Simulation summary

When an O atom (bonded to 2 In and 2 Zn; 2.40 Å from the defect) at interstitial H (charge -1; as H on metal; nearest metals Ga at 1.8 Å, Zn at 1.8 Å, Zn at 2.0 Å, Ga at 2.7 Å and In at 3.5 Å) in InGaZnO4 (amorphous, quench rate = 270 K/ps) is calculated with HSE06 on r2SCAN geometries (remark: such values missed their lab check; a learned potential made the glass; usually not the lowest form at this charge), the ¹⁷O quadrupole coupling C_Q (eQV_zz/h) is 1.86 MHz.